First-principles data

- intermetallic CoNi$_3$ (Cmmm), under biaxial strain of +2% in the (001) plane: GGA-PBEsol maximum distance from Co to its first-shell neighbors 2.496 Å, ε$_{zz}$ (z normal to the (001) plane) -1.158 %
- sodium iron vanadium oxide Na$_2$FeVO$_4$ (C2/m): GGA-PBE crystal density 4.210 g/cm³, mean nearest-neighbor separation 2.083 Å, unit-cell parameter a 10.96 Å, unit cell dimension b 3.044 Å, cell length c 5.200 Å, β angle of the conventional unit cell 99.59 deg